In₂SnMoO₈ [#65] by HSE06 => computed widest DOS gap near the Fermi level E_F 2.232 eV, computed HOMO-LUMO gap 2.232 eV
layered lithium niobite, selenium substituting for oxygen (SeO), 25% Se by DD-r²SCANH+SOC => computed widest DOS gap near the Fermi level E_F 1.458 eV, computed HOMO-LUMO gap 1.458 eV
AgNCO [#11], bismuth substituting for carbon (BiC), 1 in 8 by r²SCAN+rVV10 => computed widest DOS gap near the Fermi level E_F 1.418 eV, computed HOMO-LUMO gap 0.991 eV
MgCd₃Te₄ [#215], gold substituting for cadmium (AuCd), 1 in 12 by HSE06 => computed widest DOS gap near the Fermi level E_F 1.508 eV, computed HOMO-LUMO gap 0.000 eV